## a-HfO2 (6.7 OH/nm²), reaction CoCp(CO)2 → Co(C5H5)(CO)* + CO (CoCp(CO)2 = dicarbonyl(cyclopentadienyl)cobalt), 1.19 nm² cell, gas at 10 Pa
transition-state theory on ωB97M-V//r²SCAN+rVV10 results
remark: r2SCAN+rVV10 missed its lab check on sticking probabilities; a higher saddle may lie on the way; one patch of a glass that a learned potential made; other bonds change too; the saddle may be that of another motion
log10 of the net rate per site in s⁻¹ at 150 °C, ignoring competing reactions: -3.6
log10 of the net rate per site in s⁻¹ at 250 °C, ignoring competing reactions: -3.1
log10 of the net rate per site in s⁻¹ at 350 °C, ignoring competing reactions: -2.7
log10 of the net rate per site in s⁻¹ at 450 °C, ignoring competing reactions: -2.4

## amorphous SiO2 with 4.1 OH per nm², reaction O-H* + Ru(EtCp)2 → O-Ru(EtCp)* + EtCpH (Ru(EtCp)2 = bis(ethylcyclopentadienyl)ruthenium) at a full inhibitor layer of (dimethylamino)dimethyl(3,3,3-trifluoropropyl)silane (bound by SiMe2(C2H4CF3)(NMe2) + H* → SiC5H10F3* + C2H7N; 2.1 per nm²), 1.45 nm² cell, gas at 10 Pa
transition-state theory on HSE06-D3(BJ)//r²SCAN+rVV10 results
remark: not checked against measurements; an unconfirmed saddle; one patch of a glass that a learned potential made; the slab has a lower form; with estimated vibrations
Arrhenius activation energy at 250 °C, relative to the adsorbed state: 3.17 eV
log k (base 10, k in s⁻¹) for the surface reaction from the adsorbed state at 250 °C: -19.4
log10 of the back-reaction rate constant in s⁻¹ at 250 °C: 5.7
log10 of the reaction probability per surface collision at 250 °C: -31.7

## clean TiN(100), reaction C2H5O* → C2H5* + O* at a full inhibitor layer of ethanol (bound by EtOH → C2H5O* + ½ H2; 6.7 per nm²), 1.78 nm² cell
transition-state theory on r²SCAN+rVV10 results
remark: this method missed its lab check on layers' densities and losses; with estimated vibrations
Arrhenius activation energy E_a,f of the forward step, T = 250 °C: 1.92 eV
common logarithm of the preexponential factor (in s⁻¹) of the forward rate constant at 250 °C: 13.8
base-10 logarithm of the forward rate constant in s⁻¹ at 250 °C: -4.7
log10 of the gross forward rate per site in s⁻¹ at 250 °C, not corrected for the reverse reaction: -4.7

## bare W(110), tetraisopropoxohafnium adsorbed on a full inhibitor layer of butanethiol (bound by BuSH → C4H9S* + ½ H2; 6.1 per nm²), less one molecule per cell,, 1.48 nm² cell
r²SCAN+rVV10 results
remark: the reference layer relaxed to a lower form
minimum distance between hydrogen atoms of the molecule and hydrogen atoms of the inhibitors: 2.10 Å
Δz of the precursor's Hf from the undisturbed layer's top heavy atom, positive above it: 3.7 Å
sum of the Bader net atomic charges over the adsorbed molecule: 0.00 e

## clean (0001) surface of cobalt, HfCl4 adsorbed on a full inhibitor layer of butylphosphonic acid (bound by BuPO3H2 → PC4H10O3* + ½ H2; 5.4 per nm²), less one molecule per cell,, 1.47 nm² cell
r²SCAN+rVV10 results
closest Hf···H contact, Hf of the molecule to H of an inhibitor: 2.87 Å
Δz of the precursor's Hf from the undisturbed layer's top heavy atom, positive above it: 1.3 Å
sum of the Bader net atomic charges over the adsorbed molecule: 0.01 e

## bare Pt(111), reaction Ru(tmm)(CO)3 → Ru(tmm)(CO)2* + CO* (Ru(tmm)(CO)3 = tricarbonyl(trimethylenemethane)ruthenium) at a full inhibitor layer of 3-hexyne (bound by hexyne → C6H9* + ½ H2; 3.0 per nm²), less one molecule per cell,, 1.67 nm² cell
r²SCAN+rVV10 results
Bader partial charge on the reacting Pt atom in the transition-state structure: 0.08 e
Bader partial charge on the reacting Ru atom in the transition-state structure: 0.73 e
Bader partial charge on the reacting C atom in the transition-state structure: 1.01 e

## model Ru native oxide: disordered RuO2 overlayer on Ru(0001), 3.8 OH per nm², tricarbonyl(trimethylenemethane)ruthenium adsorbed on a full inhibitor layer of 3-hexyne (bound by hexyne → C6H10*; 0.6 per nm²), 1.57 nm² cell
optB88-vdW//r²SCAN+rVV10 results
remark: not checked against measurements; its electronic state is in doubt; one patch of a glass that a learned potential made
molecular adsorption energy, E(surface + molecule) − E(surface) − E(molecule): -1.07 eV

## SiC (4H polytype, (0001) surface, one H bound to each top Si), tetrakis(tert-butoxo)hafnium adsorbed, 1.56 nm² cell
transition-state theory on optB88-vdW//r²SCAN+rVV10 results
remark: not checked against measurements; on the hexagonally stacked one of this polytype's two terraces
decadic logarithm of the molecular desorption rate constant in s⁻¹ at 150 °C: 8.4
decadic logarithm of the molecular desorption rate constant in s⁻¹ at 250 °C: 10.4
decadic logarithm of the molecular desorption rate constant in s⁻¹ at 350 °C: 11.8
decadic logarithm of the molecular desorption rate constant in s⁻¹ at 450 °C: 12.7